Calculated properties

Task: estimate the optB88-vdW result for monoclinic HfLi2Ba2S5 in C2/m, monoclinic.
Answer: calculated band gap 1.1 eV

Q: What does HSE06+D3 give for a sheet of rhombohedral In2TeS in R3m, rhombohedral (1L)?
A: The calculated band gap is 1.6 eV.

Q: What does HSEsol give for the orthorhombic ZnNi2SrF8 (100) surface in Cmmm, orthorhombic (10.2 Å thick film)?
A: The calculated band gap is 4.6 eV.

Task: estimate the r²SCAN result for tetragonal Zn2AuPt3 in P4/mmm, tetragonal.
Answer: calculated band gap 0.0 eV

Q: What does r²SCAN give for the tetragonal Ru5NbSi4 (110) surface in P4/mmm, tetragonal (6.2 Å thick film)?
A: The calculated band gap is 0.0 eV.

Task: estimate the DFT-LDA result for a (11-20) film of AuBi2As (about 10 Å thick (on the ordered crystal's own axes)).
Answer: calculated band gap 0.0 eV

Q: What does DFT-LDA give for the trigonal Zn2RuZr3 (10-10) surface in P-3m1, trigonal (15.9 Å thick film)?
A: The calculated band gap is 0.0 eV.

Task: estimate the HSE result for the (001) surface of NiAu6Cu5 in Immm (17.9 Å film).
Answer: calculated band gap 0.0 eV